Computed values

At the r2SCAN+rVV10 level, Hf4CdIn10Al (P4mm) shows a density of 9.81 g/cm³, an energy above competing phases of 66 meV/atom, a cohesive energy of 3.83 eV/atom and a states at Fermi level of 0.26 per eV per atom.

At the r2SCAN meta-GGA level, Sc2MgN (P6_3/mmc) (spin polarisation off) shows a density of 2.98 g/cm³, a cohesive energy of 4.70 eV/atom and a states at Fermi level of 1.064 per eV per atom.

According to r2SCAN meta-GGA, Ca2Pt7AlP3 (I-4m2) has a density of 11.99 g/cm³, an energy above competing phases of -18 meV/atom, a cohesive energy of 5.45 eV/atom and a states at Fermi level of 0.30 per eV per atom.

At the r2SCANh level, KAg7Cd16Ga8S32 (Cm) (no spin) shows a density of 4.57 g/cm³.

According to r2SCAN meta-GGA, YNiB4 (I4/mmm) has a density of 5.28 g/cm³, an energy above competing phases of -32 meV/atom, a cohesive energy of 6.22 eV/atom and a states at Fermi level of 0.28 per eV per atom.

According to r2SCAN meta-GGA, LiNb8O14 (Pmc21) has a density of 5.72 g/cm³, an energy above competing phases of 40 meV/atom, a cohesive energy of 6.67 eV/atom and a states at Fermi level of 0.13 per eV per atom.

At the r2SCAN meta-GGA level, CaHf15Ti16Al16 (P-3m1) shows a density of 7.40 g/cm³, an energy above competing phases of 57 meV/atom, a cohesive energy of 5.10 eV/atom and a states at Fermi level of 0.78 per eV per atom.

At the r2SCAN meta-GGA level, Pd5B2 (C2/c) shows a density of 10.58 g/cm³, an energy above competing phases of 8 meV/atom, a cohesive energy of 4.96 eV/atom and a states at Fermi level of 0.31 per eV per atom. Measurements on it find a density of 10.684 g/cm³ (X-ray).

At the r2SCAN meta-GGA level, Al2WO6 (P-31m) shows a density of 6.62 g/cm³, an energy above competing phases of 35 meV/atom and a cohesive energy of 6.41 eV/atom.

According to r2SCAN meta-GGA, BaMg10Al2 (Fmmm) has a density of 2.32 g/cm³, an energy above competing phases of 13 meV/atom, a cohesive energy of 2.09 eV/atom and a states at Fermi level of 0.40 per eV per atom.

According to r2SCAN+rVV10, Zn4OS3 (P-43m) has a density of 4.51 g/cm³, an energy above competing phases of 77 meV/atom and a cohesive energy of 3.40 eV/atom.

According to r2SCAN+U, LiZn7Ni8O16 (R-3m) has a density of 6.63 g/cm³, an energy above competing phases of 59 meV/atom and a states at Fermi level of 0.29 per eV per atom.

At the r2SCAN+rVV10 level, Ti2TcOs (Fm-3m) shows a density of 10.95 g/cm³, an energy above competing phases of -14 meV/atom, a cohesive energy of 6.96 eV/atom and a states at Fermi level of 0.76 per eV per atom.

At the r2SCAN meta-GGA level, Ba3Ti3O8 (P4/mmm) shows a density of 5.85 g/cm³ and a cohesive energy of 6.31 eV/atom.

At the r2SCAN meta-GGA level, CaV3O6 (Immm) shows a density of 4.49 g/cm³, an energy above competing phases of 96 meV/atom and a cohesive energy of 6.06 eV/atom.

According to r2SCAN meta-GGA, NaPd3Si2 (Imm2) has a density of 6.75 g/cm³, an energy above competing phases of -69 meV/atom, a cohesive energy of 4.42 eV/atom and a states at Fermi level of 0.20 per eV per atom. As measured, it has a density of 6.68 g/cm³ (orthorhombic, directly measured, not X-ray density).

According to r2SCAN meta-GGA, Pr3Au5In (Pmn2_1) has a density of 11.82 g/cm³, an energy above competing phases of 13 meV/atom and a states at Fermi level of 0.51 per eV per atom.

At the r2SCAN+rVV10 level, TlGaSe2 (I4/mcm) shows a density of 6.94 g/cm³, an energy above competing phases of -81 meV/atom and a cohesive energy of 3.37 eV/atom. Measurements on TlGaSe2 (I4/mcm) find a density of 6.72 g/cm³ (TlSe type, high-pressure form II, directly measured density).

According to r2SCAN+rVV10, In2Te2S (R3m) has a density of 5.52 g/cm³, an energy above competing phases of 47 meV/atom and a cohesive energy of 3.17 eV/atom.

At the r2SCAN meta-GGA level, Ga2Si2O7 (C2/m) shows a density of 4.47 g/cm³, an energy above competing phases of 60 meV/atom and a cohesive energy of 5.71 eV/atom.

According to r2SCAN meta-GGA, Hf8C7 (Fm-3m) has a density of 12.60 g/cm³, an energy above competing phases of 24 meV/atom, a cohesive energy of 7.97 eV/atom and a states at Fermi level of 0.10 per eV per atom.

According to r2SCAN+rVV10, Ta3SeI7 (P6_3mc) has a density of 7.37 g/cm³, an energy above competing phases of -20 meV/atom and a cohesive energy of 4.07 eV/atom.

According to r2SCAN+rVV10, ScVSi (P4/nmm) (spin polarisation off) has a density of 4.17 g/cm³, a cohesive energy of 5.34 eV/atom and a states at Fermi level of 1.331 per eV per atom.

At the DFT (PBEsol) level, Sc5Te2 (Cmcm) shows a density of 5.13 g/cm³, an energy above competing phases of 28 meV/atom and a states at Fermi level of 1.06 per eV per atom.